1. SiMe3Cl adsorbed on amorphous Al2O3 with 7.2 F per nm², coverage 0.90 per nm², intact: RPBE-D3//r2SCAN+rVV10 (remark: not checked against measurements; one small patch, and a learned potential made the glass; the surface is metastable, as it has a lower form) E_ad (negative values indicate attraction to the surface) -0.90 eV
2. benzotriazole adsorbed on α-cristobalite SiO2(101) with 4.9 single silanols per nm², coverage 0.61 per nm², intact: rev-vdW-DF2//r2SCAN+rVV10 (remark: the same calculation in r2SCAN+rVV10 missed its lab check) E_ad (negative values indicate attraction to the surface) -1.09 eV
3. SiH₃(NiPr₂)/(2×2)-O/Ru(0001) with a quarter monolayer of hcp-site O, coverage 0.99 per nm², intact: vdW-DF2 (remark: not checked against measurements; at best metastable, as a reacted form is lower in r2SCAN+rVV10) E_ad (negative values indicate attraction to the surface) -1.08 eV
4. Mo(110) with adsorbed CH₃C(CH₂)CH₃: r2SCAN+rVV10//rev-vdW-DF2 (remark: the same calculation in rev-vdW-DF2 missed its lab check) adsorption energy, with more negative values meaning stronger binding -1.81 eV, formation energy relative to CH₄(g) and H₂(g) 1.89 eV
5. acetylacetone (enol) adsorbed on hydroxylated monoclinic HfO2(-111), with 2.3 terminal OH and 2.3 bridging OH per nm², coverage 0.76 per nm², intact: HSE06-D3//r2SCAN+rVV10 (remark: not checked against measurements; at best metastable, as a reacted form is lower in r2SCAN+rVV10; a bond of the surface opens) E_ad (negative values indicate attraction to the surface) -1.59 eV
6. AlMe2Cl adsorbed on Si(100)-(2×1), with one OH and one H on each dimer, and every OH on the same side of the row, coverage 0.85 per nm², intact: RPA+rSE@PBEsol//r2SCAN+rVV10 (remark: not checked against measurements; counts from the monomer, though the vapour can be largely dimers) E_ad (negative values indicate attraction to the surface) -1.61 eV